{"compound": "bare Ir(111) slab", "system": "I atom (bonded to 3 Ir of the surface) of reacted HI (split into I (on Ir) and H (on Ir)), coverage 0.98 per nm²", "method": "RPBE ΔSCF on r2SCAN+rVV10 geometries", "remark": "not checked against measurements; other products may be lower", "I 3d5/2 binding energy plus the adsorbate-free surface's work function minus the 3d5/2 binding energy of I bonded to H in gaseous HI [eV]": -2.22}
{"compound": "Al2O3(0001) (α phase, clean surface)", "system": "I atom (bonded to Hf) of intact adsorbed HfI4, coverage 0.73 per nm²", "method": "r2SCAN ΔSCF on r2SCAN+rVV10 geometries", "remark": "not checked against measurements; at best metastable, as a reacted form is lower", "I 3d5/2 core-level shift with respect to Hf-bound I in gaseous HfI4 [eV]": -2.45, "initial-state term of ΔE_B(I 3d5/2) relative to I attached to Hf in HfI4 gas [eV]": -1.50, "I 3d5/2 final-state shift (screening part only) vs. Hf-bonded I in HfI4(g) [eV]": -0.95}
{"compound": "Ru(0001)-p(2×2)-O (θ = 1/4, hcp sites)", "system": "I atom (bonded to Si) of intact adsorbed SiH2I2, coverage 0.99 per nm²", "method": "RPBE ΔSCF on r2SCAN+rVV10 geometries", "remark": "not checked against measurements; at best metastable, as a reacted form is lower; a charge-transfer final state, so the main line may lie higher", "I 3d5/2 binding energy plus the adsorbate-free surface's work function minus the 3d5/2 binding energy of I bonded to Si in gaseous SiH2I2 [eV]": -2.79}
{"compound": "β-Si3N4 (0001) facet functionalized with NH2 at 6.0/nm² and NH at 6.0/nm²", "system": "I atom (in HfI3; bonded to Hf; accepting an H bond from N; one of 3 alike) of the adsorbed product of the step N-H* + HfI4 → N-HfI3* + HI, coverage 0.67 per nm²", "method": "r2SCAN ΔSCF on r2SCAN+rVV10 geometries", "remark": "not checked against measurements; the product may have lower forms", "I 3d5/2 core-level shift with respect to Hf-bound I in gaseous HfI4 [eV]": -3.89, "initial-state term of ΔE_B(I 3d5/2) relative to I attached to Hf in HfI4 gas [eV]": -3.02, "I 3d5/2 final-state shift (screening part only) vs. Hf-bonded I in HfI4(g) [eV]": -0.87}
{"compound": "Mo(110) surface with a 1/2 ML (2×1) oxygen overlayer in threefold sites", "system": "I atom (bonded to Si, and to Mo of the surface) of intact adsorbed SiH2I2, coverage 0.89 per nm²", "method": "PBEsol ΔSCF on r2SCAN+rVV10 geometries", "remark": "not checked against measurements; at best metastable, as a reacted form is lower", "I 3d5/2 binding energy plus the adsorbate-free surface's work function minus the 3d5/2 binding energy of I bonded to Si in gaseous SiH2I2 [eV]": -1.00}
{"compound": "clean Si(100)-p(2×2) surface with asymmetric dimers", "system": "I atom (bonded to Si of the surface) of reacted HI (split into I (on Si) and H (on Si)), coverage 0.85 per nm²", "method": "HSE06 ΔSCF on r2SCAN+rVV10 geometries", "remark": "not checked against measurements; other products may be lower", "I 3d5/2 core-level shift with respect to H-bound I in gaseous HI [eV]": -3.04}
{"compound": "hydroxylated monoclinic HfO2(-111) surface (2.3 terminal OH/nm², 2.3 bridging OH/nm²)", "system": "I atom (in HHfI2O; bonded to Hf) of the adsorbed product of the step O-HfI3* + H2O → O-HfI2(OH)* + HI (earlier: HfI4 binds at O-H and loses I as HI), coverage 0.76 per nm²", "method": "HSE06 ΔSCF on r2SCAN+rVV10 geometries", "remark": "not checked against measurements; the product may have lower forms", "I 3d5/2 core-level shift with respect to Hf-bound I in gaseous HfI4 [eV]": -1.93}
{"compound": "bare, unpassivated (110) RuAl", "system": "I atom (bonded to 2 Ru of the surface) of reacted HI (split into I (on Ru) and H (on Ru)), coverage 1.00 per nm²", "method": "RPBE ΔSCF on r2SCAN+rVV10 geometries", "remark": "not checked against measurements; other products may be lower", "I 3d5/2 binding energy plus the adsorbate-free surface's work function minus the 3d5/2 binding energy of I bonded to H in gaseous HI [eV]": -3.41}